Simulation summary

formula, system, theory, remark, result
H-passivated Si(100)-2×1 surface made up of H–Si–Si–H dimers, "band of the Si-H stretch of SiH bonded to three Si (2 modes per cell) at the reacting site after the step Si-H* + Hf(NEtMe)4 → Si-Hf(NEtMe)3* + HNEtMe, 1.2 nm² cell", DFT (PBEsol), "not checked against measurements; the product may have lower forms; rough, from few k-points", "IIR per cell (in-plane, x + y) 64 km/mol"
α-cristobalite SiO2(101) with 4.9 single silanols per nm², "band of the O-H stretch of OH bonded to Hf (one mode per cell) at the reacting site after the step O-HfCl3* + H2O → O-HfCl2(OH)* + HCl (earlier: HfCl4 binds at O-H and loses Cl as HCl), 1.6 nm² cell", rev-vdW-DF2, not checked against measurements; the product may have lower forms, surface-normal component of the infrared intensity per cell 22 km/mol